crystal & system & theory & remark & segregation energy from the film's middle (negative if favorable) [eV per In] \\
\hline
substrate-free HfO₂ film 6 cation layers thick, cut parallel to the (1̄11) plane of the monoclinic P21/c crystal & clean surfaces, 2 In substituting for Hf and 1 O vacancy per 44 Å² cell, dopants in the surface cation layer & LDA on r2SCAN+rVV10 geometries & the same calculation in r2SCAN+rVV10 missed its lab check & -1.029 \\